At the GGA-PBEsol level, bulk diffusion of Th in fcc Ir (remark: the same calculation in r2SCAN missed its lab check) shows a migration energy of the substitutional thorium–iridium vacancy complex of 2.65 eV.